At the r2SCAN with HSE06 band edges level, a fluorine substitutional on oxygen in NaAu(IO3)4 [P1] (crystallographic site 1a located at 0.85, 0.34, 0.55) shows a unpaired electrons (charge +1) of 0.00, a unpaired electrons (charge 0) of 1 and a unpaired electrons (charge -1) of 0.00.
According to DFT (r2SCAN), the YCu2O4(11-1) surface [C2/c] (top layer O, then YO, from the bulk band edges) has an ionization potential of 4.92 eV.
According to r2SCAN+rVV10, the ordered Mg0.5Cd0.5SnAs2(101) surface [I-4] (top layer half a layer of Cd, then As and Sn and, on the other side, top layer half a layer of Cd, then As and Mg) has a mean surface energy of 0.82 J/m² and a mean tensile surface stress averaged over directions of 0.7 N/m.
According to DFT (r2SCAN), the ZnRhF5(11-1) surface [C2/c] (top layer half a layer of Rh, then F, from the bulk band edges) has an ionization potential of 7.30 eV.
At the DD-RSH-CAM level, a magnesium substitutional on yttrium in YSc5N6 [C2/m] shows a transition level above valence band (0/-1) of 0.00 eV and a transition level below conduction band (0/-1) of 0.97 eV.
According to DFT (r2SCAN), the Sr2CoScPO3(001) surface [P4/nmm] (top layer O, then Sr) has a work function of 2.27 eV.
According to r2SCAN with HSE06 band edges, Br on S's site in FePS [P21/c] (in the growth that favours it most) has a formation energy with Fermi level at valence band top (charge +1) of 2.03 eV, a formation energy with Fermi level at valence band top (charge 0) of 2.80 eV and a formation energy with Fermi level at valence band top (charge -1) of 4.11 eV.
At the r2SCAN+rVV10 with HSE06 band edges level, a carbon substitutional on bismuth in BaMg2Bi2 [P-3m1] (optimal growth conditions for forming the defect) shows a formation energy with Fermi level in mid gap of 2.53 eV.